DFT results

PBEsol ΔSCF on r2SCAN+rVV10 geometries run on SiO2 (amorphous, 4.1 surface OH per nm²), C atom (in C4H10AlO; bonded to 3 H and Al) of reacted AlMe2(OiPr) (split into C4H10AlO (on O) and CH3 (on Si)), adsorbate coverage of 0.69 per nm² (remark: not checked against measurements; one small patch, and a learned potential made the glass; the surface is metastable, as it has a lower form; other products may be lower) finished: C 1s binding energy shift relative to C bonded to 3 H and Al in gas-phase AlMe2(OiPr) = 0.02 eV
DD-PBE0 on HSE06 geometries run on HfO2 [Pca21], La on Hf's site next to Ta on Hf's site, charge -1, spin 1/2, about C1 symmetry, nucleus: Hf with 7 O at 2.04 to 2.24 Å, 3.51 Å from the atom with the most spin (remark: hardly checked against measurements for such a metal; the electron may be partly the host's own; the isotropic part lacks core polarization) finished: isotropic hyperfine coupling constant of ¹⁷⁷Hf = 19.2 MHz, dipolar ¹⁷⁷Hf hyperfine coupling constant T (A∥ = a_iso + 2T) = 0.72 MHz